Simulation summary

Compound & System & Functional & Result \\
\hline
bare bixbyite In2O3(111) & recoil ejection of O from the surface, kick along the outward normal to the O atom, which has 4 O-In bonds to the surface and lies 1.36 Å below the highest atom, 1.78 nm² cell at 0 K, one trajectory after a recoil of 7.58 eV & r²SCAN molecular dynamics & rise of the O (at 5.68 fs) 0.54 Å; rise of the O (at 11.63 fs) 1.08 Å; rise of the O (at 17.13 fs) 1.52 Å; rise of the O (at 25.12 fs) 2.04 Å; rise of the O (at 35.67 fs) 2.56 Å; rise of the O (at 48.65 fs) 3.06 Å \\
clean Ru(10$\bar{1}$0) surface after addition of 8.7 O/nm² & recoil ejection of O from the surface, 0.92 nm² slab at 0 K, outermost O with 3 bonds to substrate Ru, launched at 6.022 eV along the outward normal, single run & r²SCAN molecular dynamics & rise of the O (at 6.59 fs) 0.53 Å; rise of the O (at 14.89 fs) 1.06 Å; rise of the O (at 25.74 fs) 1.56 Å; rise of the O (at 39.44 fs) 2.02 Å; rise of the O (at 61.82 fs) 2.56 Å \\